{"formula": "Ni₃PdSi₄", "sg": "Pm", "xc": "GGA-PBE", "mean distance from the Pd site to its 6 nearest neighbours [Å]": 2.477}